Within vdW-DF, Ga2SiGeTe2 (space group Cm) is found to have a formation energy referenced to the R-3m phases of GaGeTe and GaSiTe of 7.268 meV atom⁻¹.